First-principles data

At the MACE-MPA-0 (machine-learned potential) level, Ag1 Al3 Ni1 Pt1 (P4mm, no. 99) (at the lattice parameters of PtNiCuAl$_{3}$) shows a lowest optical-branch frequency at the BZ center (negative for an imaginary mode) of 79.42 cm⁻¹.